Calculated properties

Crystal; Space group; System; Theory; Remark; Isotropic ⁷³Ge hyperfine coupling a [MHz]; Axial ⁷³Ge hyperfine coupling b (A∥ = a + 2b) [MHz]
diamond-cubic Ge; Fd-3m; S on Ge's site next to interstitial O, at the measured lattice, charge +1, spin 1/2, about C1 symmetry, nucleus: Ge with 3 Ge at 2.43 to 2.45 Å, with the most spin; DD-PBE0 on HSE06 geometries; the isotropic part lacks core polarization; -132; -16.1
hexagonal germania; -; H_i-H_i, charge +1, spin 1/2, about C1 symmetry, nucleus: Ge with 4 O at 1.74 to 2.19 Å, with the most spin; DFT-HSE06; "this charge is never the stable one; the isotropic part lacks core polarization"; -904; -14.4